Computed values

Formula & Symmetry & Functional & Span between the two doping limits [eV] \\
\hline
chalcopyrite AgInS$_2$ & - & derived from HSE06, and from the study of doping limits (r²SCAN, against HSE06's band edges) & 1.58 \\
In$_2$GeTe & P-4m2, tetragonal & derived from HSE06, and from the study of doping limits (r²SCAN+rVV10, against HSE06's band edges) & 0.65 \\
Cd$_3$In$_2$Se$_6$ & R3, rhombohedral & derived from HSE06, and from the study of doping limits (r²SCAN+rVV10, against HSE06's band edges) & 0.87 \\
ordered Mg$_{0.2}$Hg$_{0.8}$Te & I-4m2, tetragonal & derived from HSE06, and from the study of doping limits (r²SCAN+rVV10, against HSE06's band edges) & 1.03 \\
Lu2ZrO5 & Cmcm & derived from HSE06, and from the study of doping limits (r²SCAN, against HSE06's band edges) & 2.87 \\
Hg$_2$ZnSe$_3$ & Cc, monoclinic & derived from HSE06, and from the study of doping limits (r²SCAN+rVV10, against HSE06's band edges) & 1.34 \\
SbAsSe$_3$ & Pnma, orthorhombic & derived from HSE06, and from the study of doping limits (r²SCAN+rVV10, against HSE06's band edges) & 0.73 \\
PrInO3 & Pnma & derived from HSE06, and from the study of doping limits (r²SCAN, against HSE06's band edges) & 3.31 \\